Q³ α-cristobalite SiO2(101) surface (4.9 SiOH nm⁻²), band of the C-H stretch of CH2 bonded to C and N (the higher in wavenumber of 2 such; one mode per cell) at the reacting site after the step O-H* + SiMe3(NEt2) → O-SiMe2(NEt2)* + CH4, computational cell 1.6 nm² in area by GGA-PBEsol (remark: not checked against measurements; the product may have lower forms) → infrared intensity per cell for polarization perpendicular to the surface 0.5 km/mol